Simulation summary

At the DFT (r2SCAN) level, SrPt2Cd3 (No. 191) shows a ΔH_f of -0.5 eV/atom.
According to DFT (r2SCAN), ZrPd (No. 129) (remark: doubtful) has an average v_F of 2.952 10⁵ m/s.